Computed values

clean (111) surface of rhodium, C atom (in CH3; bonded to 3 H, and to 2 Rh of the surface) of reacted GaMe3 (split into CH3Ga (on Rh) and 2 × CH3 (on Rh)), adsorbed at an areal density of 1.01/nm² / PBEsol ΔSCF on r²SCAN+rVV10 geometries (remark: its lab check passed, but had no case like this; other products may be lower) / C 1s core-level binding energy (CLBE, Fermi-level reference, aligned to one measured peak): 283.89 eV
the gas-phase dissociation IrHF → IrF + H / ωB97M-V//ωB97X-D3(BJ) (remark: not checked against measurements; includes a large, rough spin-orbit shift; a ground state's spin is unsure) / bond dissociation energy at 0 K: 2.85 eV
isolated neutral H–Rb atom pair, energetically lowest electronic state obtained / scalar-relativistic r²SCAN / highest occupied orbital eigenvalue εH at 0.6 Å: -3.21 eV / highest occupied orbital eigenvalue εH at 0.7 Å: -2.46 eV / highest occupied orbital eigenvalue εH at 0.8 Å: -2.75 eV / highest occupied orbital eigenvalue εH at 0.9 Å: -2.79 eV / highest occupied orbital eigenvalue εH at 1 Å: -2.80 eV / highest occupied orbital eigenvalue εH at 1.1 Å: -2.66 eV
rutile TiO2 with 1 Pb for Ti and 1 O vacancy in 12 formula units, lowest arrangement found, stress-free, space group Pm, the ideal rutile cell's axes a ≤ b / GGA-PBEsol (remark: not checked against measurements; the rutile cell is partly reconstructed; the rutile cell can't hold a distortion that may lower it) / lattice parameter a: 4.655 angstrom / unit-cell dimension b: 4.655 angstrom / cell parameter along the c axis: 2.949 angstrom / V/f.u.: 31.93 Å3 / maximum deviation from 90° of the angles between lattice vectors: 1.9 °
wurtzite ZnO with 4.17% Na and 4.17% Y on the cation sublattice, unstressed, disorder represented by a single Zn44Na2Y2O48 quasirandom cell / r²SCAN+rVV10 / average Z*_Born(Zn) for directions perpendicular to c: 2.07 e / mean Z*33 of Zn (3 ∥ c): 2.11 e / average Z*_Born(Na) for directions perpendicular to c: 1.02 e / mean Z*33 of Na (3 ∥ c): 1.05 e / average Z*_Born(Y) for directions perpendicular to c: 3.38 e / mean Z*33 of Y (3 ∥ c): 3.58 e
the reaction CHNH2* → CHNH* + H* on Si-terminated ZrSi2(021) (axes c < a < b) / harmonic transition-state theory on rev-vdW-DF2 (remark: this method missed its lab check on barriers) / log10(kf/s⁻¹) at 200 °C: 6.2 / log10(kf/s⁻¹) at 300 °C: 7.4 / log10(kf/s⁻¹) at 400 °C: 8.2 / log₁₀(k_−1/s⁻¹), reverse step, per site with θ = 1 for each reacting adsorbate, T = 300 °C: 3.7
second intermediate in the aqueous cleavage of the Si-O bond of Si(OSiH3)2F-OSiH3 (a cluster model of SiO2) by HF with HCl, 3 further explicit waters, etchant at 1 mol/L, its parts already together, associative path; at this point: adduct / B3LYP-D4/C-PCM / silicon–oxygen separation along the bond to the leaving group: 1.949 angstrom
NO* adlayer on ε-TaN(10-11) (N termination), 1.12 nm² surface supercell / rev-vdW-DF2 / work function for an areal density of 3.6 adsorbates per nm²: 5.77 eV / mean Bader charge per adsorbate at 3.6 per nm²: -1.50 e / work function for an areal density of 4.5 adsorbates per nm²: 5.79 eV / mean Bader charge per adsorbate at 4.5 per nm²: -1.40 e
V_O defect in the interface region of a-Al2O3 on a-In3GaZn2O8, 0.4 Å into the amorphous In3GaZn2O8 from interface 1, total charge +2, reaction: H in the O vacancy + H on a nearby anion → the vacancy + H2 / r²SCAN + harmonic transition-state theory (remark: one path at one site in one model; only H's modes are counted; no tunnelling; not checked against measurements) / forward H/D kinetic isotope effect at 125 °C: 4.1 / forward H/D kinetic isotope effect at 400 °C: 2.5 / deuterium kinetic isotope effect (kH/kD) for the backward reaction at 125 °C: 2.7 / deuterium kinetic isotope effect (kH/kD) for the backward reaction at 400 °C: 2.2
SiH3(NMe2) adsorbed on Ge(100)-(2×1), with one Cl on each dimer atom, coverage 0.78 per nm², intact / r²SCAN+rVV10 (remark: not checked against measurements; at best metastable, as a reacted form is lower in r2SCAN+rVV10) / energy of adsorption, negative when adsorption is favorable: -0.33 eV
reaction of H2O2 with Zr(OH)2F–OZr(OH)3 (model compound for ZrO2) in water that cleaves the Zr–O linkage but not the reagent's O–O bond, microsolvated by 3 extra waters, 1 mol/L etchant, metal binds the entering ligand first / PBE0-D3(BJ)/SMD//B3LYP-D4 (remark: this method missed its lab check; the change with temperature is unreliable; a lower path may exist; the metal has fewer neighbors than in many solids, so may react far more easily than its film; the metal may hold too few waters; ωB97M-V's barriers on metals are below measured ones; forms with a further bridge, which can be much lower, were left out) / log10 of the pseudo-first-order Eyring rate constant per bond in s⁻¹ at 80 °C and 1 mol/L etchant: 0.6
zinc blende SiGe, S incorporated on the Si sublattice, ordered-alloy cell, N↑ − N↓ equivalent to 1 μB with defect charge +1 and 0 μB with defect charge 0 / r²SCAN + one-dimensional multiphonon theory with HSE06 coupling (remark: from an extrapolated curve; other routes probably dominate; such values missed their lab check badly, and real capture can be far faster) / σn(T = 300 K) for direct multiphonon capture of an electron at a defect of charge +1: 2.3e-18 cm²